Computed values

At the transition-state theory on rev-vdW-DF2//r²SCAN+rVV10 level, the etch step (*Si)3SiCl + H2O(g) → (*Si)3Si(OH) + HCl(g) (H2O replacing Cl) on Si(111), with one Cl on each top Si atom (1.15 nm² cell) (remark: r2SCAN+rVV10 missed its lab check on barriers) shows a log10 of the rate of crossing the barrier in s⁻¹ (from the gas at 1 Torr, per free site, 25 °C) of -13.7, a log10 of the rate of crossing the barrier in s⁻¹ (from the gas at 1 Torr, per free site, 250 °C) of -7.2 and a log10 of the rate of crossing the barrier in s⁻¹ (from the gas at 1 Torr, per free site, 600 °C) of -3.7.
At the transition-state theory on rev-vdW-DF2//r²SCAN+rVV10 level, the etch step (*Ge)GeF3 + H(g) → *Ge• + GeHF3(g) (H• breaking the last Ge-Ge back bond; once the site has reacted with 2 F2) on F-terminated Ge(110) with one F per top-layer Ge atom (1.36 nm² supercell) (remark: r2SCAN+rVV10 missed its lab check on barriers; a barrierless path may exist; semilocal DFT tends to lower or remove radicals' barriers) shows a log10 of the rate of crossing the barrier in s⁻¹ (from the gas at 1 Torr, per free site, 25 °C) of 1.8, a log10 of the rate of crossing the barrier in s⁻¹ (from the gas at 1 Torr, per free site, 250 °C) of 3.2 and a log10 of the rate of crossing the barrier in s⁻¹ (from the gas at 1 Torr, per free site, 600 °C) of 4.0.
At the transition-state theory on RPBE//r²SCAN+rVV10 level, the reaction O-Zr(NEtMe)3* + H → O-Zr(NEtMe)2(NMeCHMe)* + H2 (hydrogen abstraction by a radical; following O-H* + Zr(NEtMe)4 → O-Zr(NEtMe)3* + HNEtMe; the grafted Zr is bonded to one O and one OH of the surface) on low-cristobalite SiO2(101) carrying 4.9 single (Q³) SiOH groups per 100 Å² (cell area 1.63 nm²) (remark: not checked against measurements; the saddle may be that of another motion) shows a log10 of the rate of crossing the barrier in s⁻¹ (from the gas at 1 Torr, per free site, 100 °C) of 4.9, a log10 of the rate of crossing the barrier in s⁻¹ (from the gas at 1 Torr, per free site, 200 °C) of 4.9, a log10 of the rate of crossing the barrier in s⁻¹ (from the gas at 1 Torr, per free site, 300 °C) of 5.0 and a log10 of the rate of crossing the barrier in s⁻¹ (from the gas at 1 Torr, per free site, 400 °C) of 5.0.
At the transition-state theory on HSE06-D3(BJ)//r²SCAN+rVV10 level, the ligand transfer F* + SiHCl(CH3)2 → H* + SiFCl(CH3)2, which hands H to a top Hf atom (originally bonded to 5 F and 3 O) on F-terminated m-HfO2(-111) (18.3 F nm⁻²) (1.31 nm² supercell) (remark: r2SCAN+rVV10 missed its lab check on barriers; the products lie above the transition state; the starting site has a lower form; the surface is metastable, as it has a lower form) shows a log10 of the rate of crossing the barrier in s⁻¹ (from the gas at 1 Torr, per free site, 150 °C) of -5.8, a log10 of the rate of crossing the barrier in s⁻¹ (from the gas at 1 Torr, per free site, 250 °C) of -4.8, a log10 of the rate of crossing the barrier in s⁻¹ (from the gas at 1 Torr, per free site, 350 °C) of -4.1, a log10 of the rate constant of crossing the barrier in s⁻¹ (from the adsorbed state, 150 °C) of -1.8, a log10 of the rate constant of crossing the barrier in s⁻¹ (from the adsorbed state, 250 °C) of 0.8 and a log10 of the rate constant of crossing the barrier in s⁻¹ (from the adsorbed state, 350 °C) of 2.5.